W2Mo2SeTe7 (space group No. 6) (+6.75% shear deformation between [010] and [001]) was studied in rVV10, where its DOS near E_F (about ±0.4 eV) equals 0.322 states/eV per atom, its ΔE vs. the undeformed cell equals 6.849 meV/atom and its shear stress equals 1.031 GPa.
GeGa4Te7 (space group No. 164) (uniaxial strain ∥ [1-100]: -3%) was studied in LDA, where its DOS near E_F (about ±0.4 eV) equals 0.449 states/eV per atom.